Simulation summary

crystal	symmetry	theory	result
Mn2Mo3Pt2Ni3 intermetallic	P4/mmm	AM05	net moment 0.75 μB/atom
ordered Mg0.5Zn0.5Sc2Ag	R-3m	PET-OMat-S (machine-learned potential)	elastic constant C44 24.00 GPa; Poisson's ratio (Hill average) 0.313; longitudinal speed of sound in a polycrystal 4.655 km/s; transverse speed of sound in a polycrystal 2.429 km/s; elastic Debye temperature 295.4 K